DFT (r2SCAN) gives Ca<sub>2</sub>Ag<sub>6</sub>Zn<sub>11</sub> [R-3m, #166] a density of 7.44 g/cm³, a cohesive energy of 2.16 eV/atom and a states at Fermi level of 0.33 per eV per atom.
r2SCAN+rVV10 predicts that Hf<sub>2</sub>Br<sub>6</sub>Cl [C2/m, #12] has a density of 5.40 g/cm³, an energy above competing phases of 22 meV/atom and a cohesive energy of 4.22 eV/atom.